DFT results

Mn4Nb2O13 [C2/m]
functional: r2SCAN
volumetric mass density: 4.49 g cm⁻³
energy above the lowest-energy combination of other phases: 146 meV/atom
cohesive energy: 5.49 eV per atom

bismuth chromite [R3c]
functional: r2SCAN
volumetric mass density: 8.62 g cm⁻³
energy above the lowest-energy combination of other phases: 21 meV/atom
cohesive energy: 4.70 eV per atom
experiment: BiCrO3 (perovskite, C2/c): density 8.715 g/cm³ (from unit-cell volume)

Ba3Hf2Ta2O12 [P-4m2]
functional: r2SCAN
volumetric mass density: 8.02 g cm⁻³
energy above the lowest-energy combination of other phases: 16 meV/atom
cohesive energy: 7.09 eV per atom

scandium tantalate [Pnc2]
functional: r2SCAN
volumetric mass density: 6.89 g cm⁻³
energy above the lowest-energy combination of other phases: 17 meV/atom
cohesive energy: 7.36 eV per atom

LiCuS [P-42m]
functional: r2SCAN
volumetric mass density: 3.38 g cm⁻³
energy above the lowest-energy combination of other phases: 39 meV/atom
cohesive energy: 3.64 eV per atom

W3CoB3 [Cmcm]
functional: r2SCAN
volumetric mass density: 14.94 g cm⁻³
energy above the lowest-energy combination of other phases: -12 meV/atom
cohesive energy: 7.17 eV per atom
DOS at the Fermi level: 0.38 per eV per atom

NbBi [P4/nmm]
functional: PBE
volumetric mass density: 9.92 g cm⁻³
energy above the lowest-energy combination of other phases: -5 meV/atom
cohesive energy: 4.76 eV per atom
DOS at the Fermi level: 0.62 per eV per atom

PbPtS [P2_13]
functional: PBE
volumetric mass density: 11.44 g cm⁻³
energy above the lowest-energy combination of other phases: 73 meV/atom
cohesive energy: 4.19 eV per atom
DOS at the Fermi level: 0.071 per eV per atom

KSnBi [P63mc]
functional: r2SCAN
volumetric mass density: 5.24 g cm⁻³

Ba2Ni3Si3P6 [R32]
functional: r2SCAN
volumetric mass density: 4.58 g cm⁻³
energy above the lowest-energy combination of other phases: 125 meV/atom
cohesive energy: 4.32 eV per atom
DOS at the Fermi level: 0.29 per eV per atom

La3Zn [Pm-3m]
functional: r2SCAN
volumetric mass density: 6.60 g cm⁻³
energy above the lowest-energy combination of other phases: 104 meV/atom
cohesive energy: 3.39 eV per atom
DOS at the Fermi level: 1.11 per eV per atom

Sc2Ga3 [P4/m]
functional: r2SCAN
volumetric mass density: 5.44 g cm⁻³
energy above the lowest-energy combination of other phases: 84 meV/atom
cohesive energy: 3.89 eV per atom
DOS at the Fermi level: 0.47 per eV per atom

K2CrSe2 [Immm]
functional: r2SCAN
volumetric mass density: 3.39 g cm⁻³
energy above the lowest-energy combination of other phases: 8 meV/atom
cohesive energy: 3.16 eV per atom

CsCuHfSe3 [Cmcm]
functional: r2SCAN
volumetric mass density: 6.33 g cm⁻³
energy above the lowest-energy combination of other phases: -19 meV/atom
cohesive energy: 4.40 eV per atom

Li2CrI4 [C2/m]
functional: r2SCAN+rVV10
volumetric mass density: 4.61 g cm⁻³
energy above the lowest-energy combination of other phases: 8 meV/atom
cohesive energy: 2.85 eV per atom

YbSO4 [P6_422]
functional: PBE
volumetric mass density: 4.73 g cm⁻³
energy above the lowest-energy combination of other phases: 5 meV/atom
cohesive energy: 4.95 eV per atom

titanium silicon carbide [P6_3/mmc]
functional: r2SCAN
volumetric mass density: 4.51 g cm⁻³
energy above the lowest-energy combination of other phases: -9 meV/atom
cohesive energy: 6.59 eV per atom
DOS at the Fermi level: 0.36 per eV per atom
experiment: density 4.52 g/cm³ (theoretical (X-ray) density)

Hf5Sn3C [P63/mcm]
functional: r2SCAN
volumetric mass density: 11.96 g cm⁻³
energy above the lowest-energy combination of other phases: -2 meV/atom
cohesive energy: 6.08 eV per atom
DOS at the Fermi level: 0.56 per eV per atom

Li4Mn2Sb3 [Imm2]
functional: r2SCAN
volumetric mass density: 4.11 g cm⁻³
energy above the lowest-energy combination of other phases: 46 meV/atom
cohesive energy: 2.77 eV per atom
DOS at the Fermi level: 0.24 per eV per atom

PbMnF6 [R-3m]
functional: r2SCAN+U
volumetric mass density: 6.14 g cm⁻³
energy above the lowest-energy combination of other phases: -69 meV/atom

MnFe2Ir2Pt [P4/mmm]
functional: PBE
volumetric mass density: 15.17 g cm⁻³
energy above the lowest-energy combination of other phases: 40 meV/atom
cohesive energy: 5.84 eV per atom
DOS at the Fermi level: 0.81 per eV per atom

AgLuS2 [I4_1md]
functional: r2SCAN
volumetric mass density: 6.85 g cm⁻³
energy above the lowest-energy combination of other phases: 22 meV/atom
cohesive energy: 4.77 eV per atom

RuMo2Se4 [P-1]
functional: r2SCAN
volumetric mass density: 6.64 g cm⁻³
energy above the lowest-energy combination of other phases: -35 meV/atom
cohesive energy: 4.63 eV per atom

LiBO2 [Pna21]
functional: r2SCAN
volumetric mass density: 2.21 g cm⁻³
energy above the lowest-energy combination of other phases: 21 meV/atom
cohesive energy: 5.90 eV per atom
experiment: LiBO2 (P21/c): density 2.223 g/cm³ (298 K)